HISS run on interstitial Ga near the interface of amorphous SiO2 on amorphous InGaZnO4 (model 2), 0.5 Å into the amorphous InGaZnO4 from interface 2, bonded to 5 O at charge +3, bonded to 1 In + 3 O at charge +1 (remark: one site in one model; a metastable level in HSE06; includes a wider rearrangement of the stack; the defect moves or rebonds away from this site; not converged with the cell's size; the same calculation in HSE06 missed its lab check) finished: (+2/+1) charge transition level above the a-InGaZnO4 VBM = 2.28 eV